Computed values

With LAK, we obtain for Y3Cu4Si4 (Immm) (r2SCAN-optimized geometry with lattice parameters a < b < c) a Sharvin conductance per unit area through the (001) plane of 0.179 ×10¹⁵ S/m², a Sharvin conductance per unit area through the (100) plane of 0.296 ×10¹⁵ S/m², a Sharvin conductance per unit area through the (010) plane of 0.227 ×10¹⁵ S/m², a Sharvin conductance per unit area through the (110) plane of 0.297 ×10¹⁵ S/m², a Sharvin conductance per unit area through the (101) plane of 0.290 ×10¹⁵ S/m² and a Sharvin conductance per unit area through the (011) plane of 0.229 ×10¹⁵ S/m².
With r²SCAN + spin-orbit coupling, we obtain for YPd2Al (P63/mmc) (r2SCAN-optimized geometry) a Sharvin conductance per unit area through the (0001) plane of 0.496 ×10¹⁵ S/m², a Sharvin conductance per unit area through the (10-10) plane of 0.684 ×10¹⁵ S/m², a Sharvin conductance per unit area through the (11-20) plane of 0.663 ×10¹⁵ S/m² and a Sharvin conductance per unit area through the (10-11) plane of 0.672 ×10¹⁵ S/m².
Calculations on V2GeC (P63/mmc) (r2SCAN-optimized geometry) with r2SCAN yield a Sharvin conductance per unit area through the (0001) plane of 0.697 ×10¹⁵ S/m², a Sharvin conductance per unit area through the (10-10) plane of 0.657 ×10¹⁵ S/m², a Sharvin conductance per unit area through the (11-20) plane of 0.652 ×10¹⁵ S/m² and a Sharvin conductance per unit area through the (10-11) plane of 0.657 ×10¹⁵ S/m².
With PBEsol, we obtain for B2 CuBe (r2SCAN-optimized geometry) a Sharvin conductance per unit area through the (001) plane of 1.14 ×10¹⁵ S/m², a Sharvin conductance per unit area through the (110) plane of 1.16 ×10¹⁵ S/m² and a Sharvin conductance per unit area through the (111) plane of 1.22 ×10¹⁵ S/m².
Calculations on LuCd2 (P6/mmm) with HSE06 (remark: not checked against measurements; the lattice has imaginary phonons at 295 K in one or more functionals) yield a Sharvin conductance per unit area through the (0001) plane of 0.816 ×10¹⁵ S/m², a Sharvin conductance per unit area through the (10-10) plane of 0.589 ×10¹⁵ S/m², a Sharvin conductance per unit area through the (11-20) plane of 0.608 ×10¹⁵ S/m², a Sharvin conductance per unit area through the (10-11) plane of 0.789 ×10¹⁵ S/m² and a ballistic conductance per area, mean over all planes of 0.707 ×10¹⁵ S/m².
Calculations on Li2In (Cmcm) (after r2SCAN structural relaxation, unit cell with c < a < b) with HSE06 yield a Sharvin conductance per unit area through the (111) plane of 0.486 ×10¹⁵ S/m².
Calculations on Y2Ir3Si5 (Ibam) (after r2SCAN structural relaxation, unit cell with c < a < b) with HSE06 yield a Sharvin conductance per unit area through the (001) plane of 0.290 ×10¹⁵ S/m², a Sharvin conductance per unit area through the (100) plane of 0.220 ×10¹⁵ S/m², a Sharvin conductance per unit area through the (010) plane of 0.247 ×10¹⁵ S/m², a Sharvin conductance per unit area through the (110) plane of 0.243 ×10¹⁵ S/m², a Sharvin conductance per unit area through the (101) plane of 0.279 ×10¹⁵ S/m² and a Sharvin conductance per unit area through the (011) plane of 0.283 ×10¹⁵ S/m².
Calculations on C14 Laves phase KAu2 (r2SCAN-optimized geometry) with HSE06 yield a Sharvin conductance per unit area through the (0001) plane of 0.311 ×10¹⁵ S/m², a Sharvin conductance per unit area through the (10-10) plane of 0.330 ×10¹⁵ S/m², a Sharvin conductance per unit area through the (11-20) plane of 0.344 ×10¹⁵ S/m² and a Sharvin conductance per unit area through the (10-11) plane of 0.376 ×10¹⁵ S/m².